First-principles data

hybrid DFT (HSE06) predicts that Zr3MoW2Si3 [Amm2] has a formation energy of -0.6 eV per atom.